Simulation summary

We ran MACE-MPA-0 (machine-learned potential) on Ni$_{6}$FeIr (P-3m1) and found that its bulk modulus B is 231 GPa. When BaPt$_{3}$Si (P4/nmm) is calculated with SevenNet-0 (machine-learned potential), the bulk modulus B is 101 GPa. When Mn$_{2}$ZnGa (P4/mmm) is calculated with PET-OMat-S (machine-learned potential), the bulk modulus B is 95 GPa. We ran r²SCAN on Ba$_{3}$EuTi$_{4}$O$_{10}$ (I4/mmm) and found that its bulk modulus B is 133 GPa. When Sr$_{4}$Sb$_{2}$S (I4/mmm) is calculated with vdW-DF2, the bulk modulus B is 32 GPa. When ordered In$_{0.5}$Al$_{0.5}$O (Cm) is calculated with MACE-MPA-0 (machine-learned potential), the bulk modulus B is 21 GPa. When CsRhS2 (R3m) is calculated with r²SCAN, the bulk modulus B is 69 GPa. When VRuCoIn (P4mm) is calculated with r²SCAN, the bulk modulus B is 179 GPa.